Computed values

Q: What does r²SCAN give for Ba2Sr2Fe4O9 (P4/mmm, tetragonal)?
A: The atomic volume is 14.0 Å³ per atom.

Q: What does r²SCAN give for UMoC (R-3m, rhombohedral)?
A: The volumetric mass density is 13.22 g/cm3, the crystal binding energy relative to isolated atoms is 6.20 eV atom⁻¹ and the electronic DOS g(E_F) is 0.942 per eV per atom.